cubic Y2O3 (Ia-3), interstitial Ca, in the lowest form on its migration path by hybrid DFT (HSE06) (remark: not checked against measurements) -> minimum principal component of the elastic dipole tensor, charge state +2, Fermi level at the valence band maximum (positive for expansion) 9.3 eV, second-largest principal value of the elastic dipole tensor Pij at q = +2 with the Fermi level at the valence band edge (positive sign for expansion) 9.3 eV, largest principal elastic dipole component, q = +2, Fermi level referenced to and set at the VBM (positive sign for lattice dilation) 11.4 eV
ZB GaAs, platinum interstitial (Pt(i)), charge +1, spin 1/2, about C1 symmetry, nucleus: Ga with 3 As at 2.40 to 2.57 Å and 1 Pt at 2.43 Å, 3.0 Å from the atom with the most spin by r2SCAN on HSE06 geometries (remark: the isotropic part lacks core polarization; in a test radical the isotropic part was over 25% off the all-electron value) -> isotropic hf interaction constant a of ⁶⁹Ga 61.1 MHz, axial hyperfine coupling constant b of ⁶⁹Ga (with A∥ = a + 2b) 5.46 MHz